Simulation summary

Compound  System  Method  Remark  Smallest of the three pseudocubic lattice parameters [Å]  Intermediate-length cell edge in the pseudocubic setting [Å]  Longest pseudocubic lattice parameter [Å]
tetragonal P42/nmc Hf0.5Zr0.5O2 with In substituting 12.5% of the cation sites and charge-compensating vacancies on 3.12% of the O sites  zero stress, one Hf14Zr14In4O62 special quasirandom structure (SQS)  PBEsol  not checked against measurements  5.069  5.080  5.162